Calculated properties

Within PET-OMat-S (machine-learned potential), Cs4Au6S5 (space group P31m) is found to have an E_f of -0.73 eV per atom.

Within BLYP, CuPt-type InAlP2 (remark: doubtful: it includes the strain energy of another functional's geometry) is found to have an E_f of -0.54 eV per atom.

Within DFT (PBEsol), TaVS5 (space group C2/m) is found to have an E_f of -0.43 eV per atom.

MnFePdNi9 (space group Amm2) was studied in DFT (PBEsol), where its E_f equals -0.04 eV per atom.